Calculated properties

formula	case	method	remark	result
the gas-phase protolysis TaH(CH3)2Cl2 + H2 → TaH2(CH3)Cl2 + CH4	-	r²SCAN-D4//ωB97X-D3(BJ)	the same calculation in ωB97M-V missed its lab check on activation energies	activation enthalpy at 298 K relative to the separated reactants on the singlet surface 84.3 kJ mol⁻¹
the gas-phase oxidative addition Pt(acac)2 + N2H4 → Pt(acac)2(NH2)2	acac: acetylacetonate	r²SCAN-D4//ωB97X-D3(BJ)	the same calculation in ωB97M-V missed its lab check on activation energies; spin-contaminated	activation enthalpy at 298 K relative to the separated reactants on the singlet surface 196.9 kJ mol⁻¹
exchange reaction TaH2F3(g) + SiH4(g) → TaH3F2(g) + SiH3F(g)	-	PW6B95-D3(BJ)//ωB97X-D3(BJ)	not checked against measurements	activation enthalpy at 298 K relative to the separated reactants on the singlet surface 52.5 kJ mol⁻¹
the gas-phase abstraction Cu(iPr-amd) + NH2 → Cu(CH3CH(CH2)NC(CH3)NCH(CH3)CH3) + NH3	iPr-amd: N,N'-diisopropylacetamidinate	PW6B95-D3(BJ)//ωB97X-D3(BJ)	the same calculation in ωB97M-V missed its lab check on activation energies; the saddle lies below the separated products	activation enthalpy at 298 K relative to the separated reactants on the doublet surface -67.2 kJ mol⁻¹
gas-phase abstraction Sc(MeCp)3 + OH → Sc(cyclo[C(CH2)CHCHCHCH])(MeCp)2 + H2O	-	PBE0-D3(BJ)//ωB97X-D3(BJ)	the same calculation in ωB97M-V missed its lab check on activation energies; the saddle lies below the separated products	activation enthalpy at 298 K relative to the separated reactants on the doublet surface -183.8 kJ mol⁻¹
O-atom transfer MoBr4(g) + N2O(g) → MoOBr4(g) + N2(g)	-	PBE0-D3(BJ)//ωB97X-D3(BJ)	the same calculation in ωB97M-V missed its lab check on activation energies; spin-contaminated; a far lower saddle may exist	activation enthalpy at 298 K relative to the separated reactants on the singlet surface 140.6 kJ mol⁻¹
bimolecular gas-phase addition step N2H4 + RuOF4 → Ru(NH2NH)(OH)F4	-	ωB97M-V//ωB97X-D3(BJ)	not checked against measurements	TS enthalpy relative to isolated reactants (triplet surface, T = 298 K) -8.5 kJ mol⁻¹
gas-phase protolysis SiH2(N(CH3)2)(NH2) + NH3 → SiH(N(CH3)2)(NH2)2 + H2	-	ωB97M-V//ωB97X-D3(BJ)	this method missed its lab check on activation energies	activation enthalpy at 298 K relative to the separated reactants on the singlet surface 130.0 kJ mol⁻¹
ReF6 + HCOOH → Re(HCOO)F5 + HF (gas-phase protonolysis)	-	PW6B95-D3(BJ)//ωB97X-D3(BJ)	the same calculation in ωB97M-V missed its lab check on activation energies; strong spin-orbit coupling is left out	activation enthalpy at 298 K relative to the separated reactants on the doublet surface 39.9 kJ mol⁻¹
gas-phase insertion reaction of SiF2 with SiH(CH3)3 giving CH3Si(CH3)2SiHF2	-	PW6B95-D3(BJ)//ωB97X-D3(BJ)	the same calculation in ωB97M-V missed its lab check on activation energies	activation enthalpy at 298 K relative to the separated reactants on the singlet surface 82.9 kJ mol⁻¹
exchange reaction SnHCl3(g) + BH3(g) → SnH2Cl2(g) + BH2Cl(g)	-	PW6B95-D3(BJ)//ωB97X-D3(BJ)	not checked against measurements	activation enthalpy at 298 K relative to the separated reactants on the singlet surface -9.8 kJ mol⁻¹
the gas-phase ligand exchange SiH2I2 + SiH2I2 → SiHI3 + SiH3I	-	PW6B95-D3(BJ)//ωB97X-D3(BJ)	not checked against measurements	activation enthalpy at 298 K relative to the separated reactants on the singlet surface 147.7 kJ mol⁻¹